Computed values

When P randomly substituted for Ti in Ti (space group P63/mmc) (N_defects/N_sites = 3.1/100) is calculated with DFT-PBEsol, the typical distance from P to the nearest P is 3.99 Å, the typical distance from P to the nearest Ti is 2.68 Å and the typical distance from Ti to the nearest Ti is 2.79 Å.